F3 O4 P1 Sn3 [P1, No. 1], nitrogen incorporated on the oxygen sublattice (1-fold site), on 1 of 12 sublattice sites | DFT-r2SCAN | total spin moment per cell: 1 Bohr magnetons | maximum local spin moment: 0.170 Bohr magnetons
Al1 Co2 Si2 [P-3m1, No. 164], indium incorporated on the silicon sublattice, on 1 of 18 sublattice sites | r2SCAN+SOC | near-Fermi-level density of states (DOS, window half-width ≈ 0.4 eV): 0.367 states/eV per atom
USiS [P4/nmm], Ta substituting for U, 1 in 8 | DFT-PBEsol | near-Fermi-level density of states (DOS, window half-width ≈ 0.4 eV): 1.450 states/eV per atom | spin polarization around the Fermi energy: 50.17 % | total spin moment per cell: 12.18 Bohr magnetons | maximum local spin moment: 1.682 Bohr magnetons
As1 Au1 Pd5 [P4/mmm, No. 123] | DFT-PBEsol | atomic volume: 15.6 Å^3/atom
Co3 Zn1 [P4/mmm, No. 123], (110) surface plane, t_film = 8.9 Å | SOGGA | near-Fermi-level density of states (DOS, window half-width ≈ 0.2 eV): 1.202 states/eV per atom | spin polarization around the Fermi energy: -67.57 % | maximum local spin moment: 1.802 Bohr magnetons
N1 O1 Sb1 [Cc, No. 9] | MACE-MPA-0 (machine-learned potential) | bulk modulus B: 30 GPa
L12 AgCu3 [Pm-3m] | DFT-PBEsol (remark: doubtful) | average electron speed at the Fermi level: 8.432 10⁵ m/s
B1 Ga3 In1 P5 [R3m, No. 160], (11-20) surface plane, t_film = 3.8 Å | PET-MAD-S 1.6+D3(BJ) (machine-learned potential) | E_surf: 0.65 J/m²
Al1 Ga3 N3 P1 [Pm, No. 6], silicon incorporated on the gallium sublattice (site 1 of 3), on 1 of 12 sublattice sites | MS-B86bl (remark: doubtful: it includes the strain energy of another functional's geometry) | energy of substitution: 0.35 eV
Pt1 Rh1 V6 [Pm-3, No. 200], iron incorporated on the rhodium sublattice, on 1 of 4 sublattice sites | MS0 | near-Fermi-level density of states (DOS, window half-width ≈ 0.4 eV): 0.932 states/eV per atom
ordered Cs0.5Rb0.5CdSb0.5As0.5 [P1, No. 1] | DFT-HSE06 | calculated band gap: 0.49 eV
Hf2ZrTaS8 [P2/m], Bi substituting for Hf (site 1 of 2), 1 in 4 | DFT (LDA) | near-Fermi-level density of states (DOS, window half-width ≈ 0.4 eV): 0.366 states/eV per atom
Ga2 Ir1 La1 Pd1 [P4/nmm, No. 129] | DFT-r2SCAN | atomic volume: 19.3 Å^3/atom
Cr1 Ir2 [P-62m, No. 189] | TM | near-Fermi-level density of states (DOS, window half-width ≈ 0.2 eV): 0.950 states/eV per atom
Ag1 Al7 [P4/mmm, No. 123], neutral silver vacancy, 32-atom host supercell | DFT-r2SCAN | average outward relaxation of the first-neighbor shell around the defect: -0.044 Å | maximum change in position of a host atom: 0.056 Å
IrRh2, (001) film, about 11 Å thick | DFT-PBEsol | work function φ: 5.47 eV
ordered Hf0.5Ti0.5VN2 [R3m, No. 160], (11-20) surface plane, t_film = 6.0 Å | DFT-HSE06 | calculated band gap: 0.00 eV
Cu2 Mg1 S1 Si1 Te3 [Pc, No. 7] | DFT-PBEsol | atomic volume: 24.7 Å^3/atom
S4 Sn1 W1 [Pmmn, No. 59], 2D form, 4 layers thick | DFT-HSE06 | work function φ: 6.17 eV
Ge1 Ir2 La1 [I4_1/amd, No. 141], silicon incorporated on the germanium sublattice, x_Si = 12.5% | optB88-vdW | near-Fermi-level density of states (DOS, window half-width ≈ 0.4 eV): 0.412 states/eV per atom
Al4 As6 Ga1 In1 [Pm, No. 6] | DFT-r2SCAN | unit-cell parameter a: 7.043 Å | lattice constant b: 4.060 Å | length of lattice vector c: 9.950 Å
Mg3ZnAl3 [P63/m] | PET-MAD-S 1.6 (machine-learned potential) | lowest q = 0 optical phonon frequency ν_opt (minus sign if imaginary): 85.51 cm^-1
Ba3 Bi4 Sc2 [C2/m, No. 12], (110) surface plane, t_film = 13.8 Å | vdW-DF3-opt2 (remark: doubtful: it includes the strain energy of another functional's geometry) | E_surf: 0.61 J/m²
L1₁-ordered PtCu | DFT-PBEsol | near-Fermi-level density of states (DOS, window half-width ≈ 0.4 eV): 0.539 states/eV per atom
ZrSe2 [Pca21], (100) surface, 10.0 Å film | rev-vdW-DF2 | calculated band gap: 0.87 eV; vs expt.: bulk ZrSe2 (P-3m1): band gap 1.2 eV
VPt2Pd6 [Fmmm], neutral Pt vacancy, 27-atom cell | DFT-r2SCAN | average outward relaxation of the first-neighbor shell around the defect: -0.051 Å | maximum change in position of a host atom: 0.188 Å
Sc2HfCu, (110) film, about 9 Å thick (on the ordered crystal's own axes) | DFT-PBEsol | near-Fermi-level density of states (DOS, window half-width ≈ 0.2 eV): 1.192 states/eV per atom
Ge2 Hf3 Ni1 [Pnma, No. 62], (001) surface plane, t_film = 10.2 Å | r2SCAN+rVV10 | E_surf: 2.17 J/m²
Ge1 O4 Ti1 [I4_1/a, No. 88] | MACE-MPA-0 (machine-learned potential) | shear modulus (VRH average): 43.19 GPa | VRH Young's modulus: 119.6 GPa | elastic tensor component C11: 419.8 GPa | elastic tensor component C12: 150.1 GPa | elastic tensor component C13: 105.8 GPa | elastic tensor component C33: 172.0 GPa
Ag1 S1 Se2 Sr1 Y1 [Cmcm, No. 63], (110) surface plane, t_film = 3.9 Å | DFT-HSE06 | valence band maximum below the vacuum level: 5.22 eV
Ge3 Si4 Sn5 [P1, No. 1], neutral silicon vacancy (next to 1 Si and 3 Sn), 24-atom host supercell, chemical potentials taken from the elemental phases | PET-OMAD-S (machine-learned potential) | defect formation energy: 1.25 eV
Fe5 Rh1 [P-3m1, No. 164], neutral rhodium vacancy, 36-atom host supercell | MS0 (remark: doubtful) | total spin moment per cell: 83.27 Bohr magnetons